Calculated properties

[HSEsol] PbAl2HfO6 (#123): calculated smallest direct gap = 4.009 eV